Calculated properties

Compound	Theory	Remark	Reaction energy (each species adsorbed separately) [eV]
splitting of adsorbed SiH₂ into adsorbed SiH and one hydrogen adatom on the silicon-terminated (210) face of TiSi (axis lengths b < c < a)	r2SCAN+rVV10//rev-vdW-DF2	not checked against measurements	0.31